| Crystal | Method | Remark | Metal work function after separation from the dielectric [eV] | Unrelaxed interfacial separation energy per unit area [J/m²] |
|---|---|---|---|---|
| largely disordered AlMg in contact with a-HfO2, with 2 O/nm² at the interface | r2SCAN meta-GGA | a learned potential made the glass | 3.657 | 2.893 |
| crystalline TaTc in contact with a-Al2O3 | r2SCAN meta-GGA | a learned potential made the glass | 4.549 | 3.171 |